DFT-r2SCAN predicts that neutral antisite tin on the phosphorus sublattice in SnSr4P (P4/mmm, tetragonal) (24-atom cell) has a mean density of states in a window of roughly ±0.4 eV centred on EF of 0.354 states/eV per atom.
DFT-r2SCAN gives a (10-10)-oriented Ga2PdSr surface (R-3m, rhombohedral) (9.9 Å film) a calculated energy gap of 0.0 eV.
DFT-HSE06 predicts that a (100)-oriented HfCu2S3 surface (P21/m, monoclinic) (12.1 Å film) has an E_surf of 0.3 J m-2.
optB88-vdW gives the (10-11) surface of WN2 (P6422) (11.9 Å film) an electron affinity of 5.1 eV.
N12 gives Pt12AgZn3 (P4/mmm) a mean density of states in a window of roughly ±0.4 eV centred on EF of 0.800 states/eV per atom.
DFT-r2SCAN gives Bi4S3OTe2 (C222, orthorhombic) a ρ of 7.651 g/cc, an average nearest-neighbor distance ⟨dNN⟩ of 2.735 Å, a cell length a of 6.293 Å, a b-axis length of 13.07 Å, a length of lattice vector c of 6.351 Å and an average distance from O to its 4 nearest neighbors of 2.466 Å.
rSCAN predicts that ordered ZrW0.5Mo0.5Cr (C2/m, monoclinic) has a mean density of states in a window of roughly ±0.4 eV centred on EF of 0.672 states/eV per atom.
DFT-PBEsol gives an iron substitutional on vanadium in RuMoV (P4/nmm, tetragonal) (1 in 8) a mean density of states in a window of roughly ±0.4 eV centred on EF of 0.822 states/eV per atom, a spin polarization near the Fermi level of 1.45 %, a total magnetic moment per cell of 2.811 μ_B and a largest on-site spin moment of 2.223 μ_B.
DFT-HSE06 predicts that a (10-11)-oriented AgPt2Mg4 surface (R-3m, rhombohedral) (11.5 Å film) (remark: doubtful: it includes the strain energy of another functional's geometry) has an E_surf of 1.2 J m-2.
optB88-vdW gives a (010)-oriented Al2Sr3Ge2 surface (Immm, orthorhombic) (12.0 Å film) a calculated energy gap of 0.0 eV.
PET-OMat-S (machine-learned potential) gives SnPd2Ni2Ag (Imm2, orthorhombic) a mean atomic volume of 16 Å³/atom.
OFR2 predicts that a cadmium substitutional on gallium in Ga2PdCa5 (Fmmm, orthorhombic) (1 in 8) has a mean density of states in a window of roughly ±0.4 eV centred on EF of 0.743 states/eV per atom.
MACE-MPA-0 (machine-learned potential) gives In4NbHf7 (Cm, monoclinic) a θD^el of 237.3 K.
DFT-PBEsol predicts that ZrTiSi2Te2 (P4mm) has an incompressibility of 81 GPa.
BEEF-vdW gives Zr substituting for Ga in GaS (R-3m) (1 in 14) a total magnetic moment per cell of 0.995 μ_B and a largest on-site spin moment of 0.531 μ_B.
PBEsol+DMFT gives the (010) surface of RuRhPtAl3 (Amm2) (4.2 Å film) a maximum dynamically screened moment of a d shell in the paramagnetic state of 0.189 μ_B, a max. instantaneous d moment of 1.433 μ_B and a quasiparticle mass enhancement of 1.162.
DFT-r2SCAN predicts that a neutral carbon vacancy in GaHf2C (R-3m, rhombohedral) (28-atom cell) has an average outward displacement of the defect's nearest neighbors of 0.066 Å and a largest displacement of a host atom of 0.066 Å.
DFT-PBEsol gives the (110) surface of WMo2Ge4Si2 (Fmm2) (8.0 Å film) a work function Φ of 4.7 eV.
r2SCAN+D4 predicts that neutral antisite magnesium on the barium sublattice in MgBaSi (Pnma, orthorhombic) (24-atom cell) has a calculated energy separation between the highest filled and lowest empty states of 0.040 eV.
HISS predicts that a two-dimensional structure of Mn3VTe8 (R-3m, rhombohedral) (2 layers) has a net magnetization of 0.9 μ_B/atom.
sX-LDA gives a (100)-oriented Al2CuAgS4 surface (I-42m, tetragonal) (13.3 Å film) an ionization potential (IP) of 6.7 eV.
AM05 predicts that the (100) surface of MgCo2B2 (I4/mmm) (6.9 Å film) has a mean density of states in a window of roughly ±0.2 eV centred on EF of 0.403 states/eV per atom.
DFT-r2SCAN gives a hafnium substitutional on indium (site 1 of 4) in GaIn2As2Sb (Pm, monoclinic) (12.5% Hf) a cell length a of 7.527 Å, a b-axis length of 4.335 Å, a length of lattice vector c of 10.59 Å, an average bond length at the dopant site (4 nearest neighbors) of 2.649 Å and a change in cell volume per atom of 0.740 %.
DFT-HSE06 predicts that the (311) surface of γ′-Ni3Al (Pm-3m) (6.4 Å film) has a net magnetization of 0.4 μ_B/atom.